Calculated properties

2×1-reconstructed Si(001), otherwise H-terminated, reaction Si2Cl6(g) → SiCl3* + SiCl3* (dissociative adsorption) at the two atoms of one dimer (bare Si and bare Si), 2.36 nm² supercell; rev-vdW-DF2//r2SCAN+rVV10 (remark: not checked against measurements); energy of adsorption before reaction, with negative values for bound states -0.52 eV; reaction energy from separated reactants to product -2.81 eV
regular Al-O bond near the interface of Al2O3 on cation-terminated In0.5Ga0.5As(001), 1.3 Å into the amorphous Al2O3 from interface 1, the upper cation-terminated (001) face of In0.5Ga0.5As against Al2O3, total charge 0, reaction: among the atoms of Al-O + H2, a step that breaks Ga-O, O-Al, O-Al and H-H and forms Ga-H, In-O and O-H; DFT-r2SCAN (remark: one path at one site in one model; the start differs between HSE06 and r2SCAN; not checked against measurements); EIS − E(site⁰) − E(H2, gas) 0.47 eV
w-AlN:In with In at 8.33% of cation sites, located in every other (0001) cation plane, fully relaxed Al44In4N48 supercell; DFT-r2SCAN (remark: not checked against measurements); unit-cell parameter a 3.142 Å; cell parameter c 5.046 Å
InGaZnO4 quenched into the amorphous state at 270 K ps⁻¹, nearest metal to an H on metal at an O vacancy holding one H (charge +1); r2SCAN ΔSCF (remark: not checked against measurements; a learned potential made the glass; without the cell's charged background, about 0.2 eV higher per unit of positive charge; some sites include a lasting rearrangement of the glass); mean Ga 2p core-level binding-energy shift over 14 Ga sites (relative to the Ga mean in the defect-free film) 0.03 eV; Ga 2p CLS (min. of 14 Ga sites, site BE minus average Ga BE in the defect-free film) -0.74 eV; Ga 2p binding energy minus its mean over Ga atoms in the defect-free film, highest of 14 sites where the atom in question is Ga 0.70 eV; Ga 2p core-level shift (CLS) from the mean Ga 2p binding energy of the defect-free film, averaged over the 9 sites with 3 O and 1 H nearest neighbours -0.06 eV; Ga 2p core-level shift (CLS) from the mean Ga 2p binding energy of the defect-free film, averaged over the 4 sites with 4 O and 1 H nearest neighbours 0.30 eV; mean Zn 2p core-level binding-energy shift over 8 Zn sites (relative to the Zn mean in the defect-free film) 0.23 eV
an isolated pair of neutral Cu and La atoms, lowest electronic state found, relative to the separate atoms; scalar-relativistic r2SCAN (remark: not checked against measurements); interatomic potential at 0.7 Å 730.8 eV; interatomic potential at 0.8 Å 430.1 eV; interatomic potential at 0.9 Å 253.1 eV
elementary step CH2NH2* + * → CH2NH* + H* on RuAl(100) with Al termination; harmonic transition-state theory on r2SCAN+rVV10//rev-vdW-DF2 (remark: the same calculation in rev-vdW-DF2 missed its lab check on barriers); 200 °C forward rate constant, log10(k/s⁻¹) 3.2; 300 °C forward rate constant, log10(k/s⁻¹) 4.9; 400 °C forward rate constant, log10(k/s⁻¹) 6.1; log10 of the reverse rate constant in s⁻¹ at 300 °C, per site at unit coverages 8.6
amorphous oxide with a metal composition of In:Ga:Zn = 1:1:4, O atom (bonded to 3 Zn; 3.50 Å from the defect) at an O vacancy holding one H (charge -1; as H on metal; the missing O was bonded to 4 Zn; nearest metals Zn at 1.1 Å, Zn at 1.6 Å, Zn at 2.2 Å, Zn at 3.2 Å and Zn at 3.3 Å); LAK on r2SCAN geometries (remark: such values missed their lab check; a learned potential made the glass; metals trap two of the electrons, and in HSE06 such forms are almost never as stable as charge +1; includes a lasting rearrangement of the glass); ¹⁷O C_Q 4.00 MHz
ligand dissociation NiO(acac)* → acac* + NiO* on the (111) facet of Ni, acac: acetylacetonate; r2SCAN+rVV10//rev-vdW-DF2 (remark: the same calculation in rev-vdW-DF2 missed its lab check; the saddle has no imaginary mode on a rigid slab; DFT didn't follow the whole path); activation energy from the adsorbed reactant 0.71 eV
stack of 5 WS2 monolayers arranged as AbA BcB AbA CaC AbA, site letters run upward through the stack, cations lowercase and anions uppercase; HSE06 on r2SCAN+rVV10 geometries (remark: not checked against measurements); conduction band minimum at K relative to the top vacuum level -3.852 eV; contribution of layer 1 from the bottom to the conduction band minimum 0.00 %; contribution of layer 2 from the bottom to the conduction band minimum 0.00 %; contribution of layer 3 from the bottom to the conduction band minimum 0.00 %; contribution of layer 4 from the bottom to the conduction band minimum 100 %; contribution of layer 5 from the bottom to the conduction band minimum 0.00 %
O-O dimer formed by self-trapped holes (peroxide, defect charge +2) in an amorphous oxide with cation ratio In:Ga:Zn = 3:1:2, average for sites at the top of the valence band; HSE06 (relaxed in HSE06) (remark: a learned potential made the glass; not checked against measurements, and a related check on crystals missed); effective U of the defect -0.48 eV
w-ZnO:Mg with Mg at 50% of cation sites, located in every other (0001) cation plane, fully relaxed Zn24Mg24O48 supercell; DFT-HSE06 (remark: the same calculation in r2SCAN+rVV10 missed its lab check); ε∞ perpendicular to c 3.20; optical dielectric constant along the c-axis 3.20
amorphous Ta2O5 with 4.7 OH per 100 Å² of surface, inhibitor layer of trimethoxy(propyl)silane (bound by Si(nPr)(OMe)3 + H* → SiC5H13O2* + CH4O), surface cell area 1.27 nm²; rev-vdW-DF2//r2SCAN+rVV10 (remark: r2SCAN+rVV10 missed its lab check on layers' densities and losses; one patch of a glass that a learned potential made; the slab has a lower form); saturation coverage θ_sat (filled until no sites remain or further molecules gain over 0.5 eV less than the first) 1.6 molecules per nm²
SiO2 (amorphous, surface OH: 4.1 nm⁻²), band of the antisymmetric Si-O stretch of O bonded to two Si (one mode per cell) at the reacting site after the step O-H* + SiH2I2 → O-SiH2I* + HI, 1.5 nm² surface cell; DFT-PBEsol (remark: not checked against measurements; one small patch, and a learned potential made the glass; the product may have lower forms); per-cell infrared absorption intensity for light polarized normal to the surface 160 km/mol
CHCHCH* dissociation into C2H2* and CH* on the Al-terminated θ-CuAl2(001) surface; optB88-vdW//rev-vdW-DF2 (remark: the same calculation in rev-vdW-DF2 missed its lab check; a much lower path may exist); activation energy from the adsorbed reactant 1.61 eV
antipolar orthorhombic Pbca Hf0.5Zr0.5O2 with a scandium cation fraction of 12.5% and a compensating oxygen-vacancy concentration of 3.12% of O sites, σ = 0, single SQS configuration, Hf14Zr14Sc4O62; r2SCAN+rVV10; average Bader charge per Sc atom 2.12 e; average Bader charge per Hf atom 2.72 e; average Bader charge per Zr atom 2.68 e; average Bader charge per O atom -1.36 e
Al-terminated CsCl-type NiAl(100) with one surface Al vacancy per cell, surface area per cell: 131 Å²; DFT-r2SCAN (remark: not checked against measurements); fraction of reflected electrons with conserved in-plane wavevector 0.84; probability of electron reflection into another band 0.02